Crystal & Symmetry & Theory & Result \\
\hline
AgTaS$_3$ & Cmcm & r2SCAN meta-GGA & interband ε$_2$ at 0.5 eV 2.4; interband ε$_2$ at 0.75 eV 1.6; interband ε$_2$ at 1 eV 2.8; interband ε$_2$ at 1.25 eV 2.9; interband ε$_2$ at 1.5 eV 3.2; interband ε$_2$ at 2 eV 5.1 \\
YMg$_2$Au$_2$ & P2$_1$/m & r2SCAN meta-GGA & NN Mg–Au separation 2.67 angstrom; NN Y–Au separation 2.99 angstrom \\